Simulation summary

compound, symmetry, system, theory, remark, result
short-circuited Ru(0001)/ZrO2(111)/Ru(0001) capacitor with a polar Pca2_1 film, -, "6 cation planes thick, hcp Ru strained to fit the film, abrupt single-domain model, polarization counted from cubic fluorite, with 1 O removed for each outermost cation at its top interface, polarized toward the top interface", PBEsol on r2SCAN+rVV10 geometries, not checked against measurements; includes any change in the interface's reconstruction, "formation energy of the O-deficient interface from the stoichiometric one, referenced to O2 at 0 K without correction 4.00 eV per O removed"
α-Al2O3, -, "Hg_Al center, charge +1, spin 1, about C3 symmetry, nucleus: Al with 6 O at 1.83 to 2.03 Å, 2.82 Å from the atom with the most spin", r2SCAN on HSE06 geometries, -, ²⁷Al quadrupolar coupling constant 5.22 MHz; Voronoi spin population of the atom -0.005 electrons
amorphous InGaZnO_x (In/Ga/Zn molar ratio 3/2/1), -, "O atom (bonded to 1 In, 1 Ga and 1 Zn; 2.43 Å from the defect) at an O vacancy holding one H (charge -1; as H on metal; the missing O was bonded to 2 In, 1 Ga and 1 Zn; nearest metals Zn at 1.8 Å, Ga at 2.0 Å, In at 2.2 Å, In at 2.6 Å and In at 3.3 Å)", LAK on r2SCAN geometries, "such values missed their lab check; a learned potential made the glass; it may ionize in a larger cell; metals trap two of the electrons, and in HSE06 such forms are almost never as stable as charge +1; includes a lasting rearrangement of the glass", C_Q(¹⁷O) 3.43 MHz
amorphous Ga-Zn oxide (Ga:Zn = 1:1), -, "O atom (bonded to 1 Ga and 2 Zn; 2.60 Å from the defect) at an O vacancy with one H 2.8 Å away (charge -1; as H on metal; the missing O was bonded to 2 Ga and 1 Zn; the metals nearest to the vacant site are Ga at 1.5 Å, Zn at 1.9 Å, Ga at 2.1 Å, Zn at 3.3 Å and Ga at 3.4 Å)", DFT (r2SCAN), "not checked against measurements; a learned potential made the glass; metals trap two of the electrons; without the cell's charged background, about 0.2 eV higher per unit of positive charge; with the core hole its sign may differ", initial-state O 1s core-level binding energy shift relative to the O average in the defect-free film -0.34 eV; initial-state ΔBE(O 1s) vs. the same atom without the defect -0.33 eV
"Ir(111), with a quarter layer of O in fcc hollows (2×2)", -, "band of the scissor of CH2 bonded to C and Ir (mixed with the antisymmetric deformation of CH3 bonded to Pt; one mode per cell) at the reacting site after the step Pt(MeCp)Me3 → C9H15Pt* + H* (Pt(MeCp)Me3 dissociates at a C-H bond of the ring's methyl), 1.0 nm² cell", r2SCAN+rVV10, not checked against measurements; the product may have lower forms, surface-normal component of the infrared intensity per cell 0.9 km/mol
amorphous ternary oxide containing indium and zinc in a mole ratio of 1 to 2, -, "O atom (bonded to 4 Zn; 3.98 Å from the defect) at interstitial H (charge -1; as H on metal; nearest metals Zn at 1.6 Å, In at 2.2 Å, Zn at 2.4 Å, Zn at 3.1 Å and In at 3.3 Å)", LAK on r2SCAN geometries, "such values missed their lab check; a learned potential made the glass; usually not the lowest form at this charge; the sign means little, as η is near 1", C_Q(¹⁷O) 1.73 MHz
"MFM capacitor at V = 0 (film: Pca21 Hf0.5Zr0.5O2 (001), both electrodes: TiN (111) with Ti termination)", -, "8 cation planes thick, ordered alloy, rock-salt TiN strained to fit the film, abrupt single-domain model, polarization counted from cubic fluorite, with Hf in place of all the outermost cations at its top interface, at the bottom electrode", spin-polarized r2SCAN+rVV10 on geometries relaxed without spin, the same calculation in r2SCAN+rVV10 missed its lab check; includes any change in the interface's bonding, change in the interfacial barrier E_C − E_F on ferroelectric switching (P away from minus toward the electrode) 0.50 eV
Ti2AlN, P63/mmc, interstitial Mg, PBEsol on r2SCAN geometries, not checked against measurements; it pushes an atom of Al off its site, solution energy of Mg relative to bulk Mg 3.33 eV
(10-10) face of bare ruthenium, -, "ordered monolayer of the amine C6H7N (R-NH2 → RNH2*, R = phenyl)", BEEF-vdW on rev-vdW-DF2 geometries, "this kind of calculation missed its lab check; at one density or more, a ring has leant over, and binds through its carbons", "surface density that minimises the energy per molecule, of the two values 3.49 and 4.36 4.36 molecules/nm²"
the gas-phase ligand exchange TaBr5 + Al(N(CH3)2)3 → Ta(N(CH3)2)Br4 + Al(N(CH3)2)2Br, -, -, ωB97M-V//ωB97X-D3(BJ), not checked against measurements, H(TS) − ΣH(isolated starting reactants) at 298 K for step 2 of 2 on the singlet path -103.4 kJ/mol
amorphous InGaZnO_x (In/Ga/Zn molar ratio 2/1/3), -, "O atom (bonded to 2 In and 1 Zn; 3.32 Å from the defect) at an O vacancy holding one H (charge +1; as H on metal; the missing O was bonded to 2 In and 2 Zn; nearest metals Zn at 2.0 Å, In at 2.1 Å, In at 2.4 Å, Zn at 2.5 Å and Zn at 3.5 Å)", HSE06 on r2SCAN geometries, such values missed their lab check; a learned potential made the glass, C_Q(¹⁷O) 5.40 MHz
"tetragonal HfO2:S (P42/nmc), 6.25% anion-site substitution", -, "supercell of Hf32O60S4, σ_ij = 0 for all components", DFT-LDA, "the same calculation in r2SCAN+rVV10 missed its lab check; the tetragonal cell is distorted, and is tetragonal only on average", relative energy with respect to the ferroelectric Pca2_1 phase 56.2 meV per formula unit
wurtzite GaN with Ca on 25% of the cation sites and Nb on 12.5% of the cation sites, -, "stress-free, one quasi-random Ga30Ca12Nb6N48 cell, single domain", DFT-LDA, not checked against measurements, "piezoelectric tensor element e31 -0.77 C/m²; piezoelectric tensor element e15 -0.43 C/m²; e31,f piezoelectric coefficient of a substrate-clamped film -1.10 C/m²"
the reaction AlH3(N(CH3)3)* → AlH3* + N(CH3)3* on Al-terminated γ-TiAl(110) precovered with 7.3 Br per nm², -, 1.37 nm² cell, RPBE//rev-vdW-DF2, "the surface itself rearranges; the layer rearranges into a lower form than its reference; an adsorbed state may be short-lived; it may split as it lands; the layer has a lower arrangement that the search missed; the barrier may be too high, as the path starts above the reactants' lowest state; the saddle has no imaginary mode on a rigid slab; counts from the reactant's rearranged layer; the top may be too high, as its layer is in a higher form than the reactant's; may include a further rebuilding of the surface", activation energy (E_a) relative to the adsorbed reactant state 1.05 eV
Zr substituted for one Si atom in the top plane of the Si-terminated MnP-type RhSi(011) surface, -, indices refer to a cell with b < a < c, rev-vdW-DF2, "this method missed its lab check on pure metals; reference state: a whole plane shifted sideways, so it may depend on the slab's size", "impurity segregation energy, E(this site) − E(same site type 4.2 Å deep) -0.95 eV"
"rearranged form of amorphous HfO2 with F, then modified (added HF: 0.8 per nm²)", -, "recoil ejection of OH from the surface, kick along the outward normal to the group OH as a whole, which has 2 O-Hf bonds to the surface and whose O lies 2.52 Å below the highest atom, 1.19 nm² cell at 0 K, one trajectory after a recoil of 11.13 eV", r2SCAN molecular dynamics, a learned potential made the glass, OH center-of-mass kinetic energy along the surface normal at 4.75 fs 10.49 eV; OH center-of-mass kinetic energy along the surface normal at 9.24 fs 9.09 eV; OH center-of-mass kinetic energy along the surface normal at 15.04 fs 6.56 eV; OH center-of-mass kinetic energy along the surface normal at 21.6 fs 4.08 eV; OH center-of-mass kinetic energy along the surface normal at 29.87 fs 2.57 eV; OH center-of-mass kinetic energy along the surface normal at 40.35 fs 1.81 eV